Simulation summary

| Formula | Case | Theory | Remark | Segregation energy from a substitutional site in bulk CoSi2 (negative if bound) [eV] |
|---|---|---|---|---|
| Sb substituting for Si at the Σ9 (221)[1-10] symmetric tilt grain boundary in fluorite CoSi2 | Si substitutional site, 0.2 Å off the boundary plane, 1 solute/1.27 nm² | r²SCAN | not checked against measurements | -0.23 |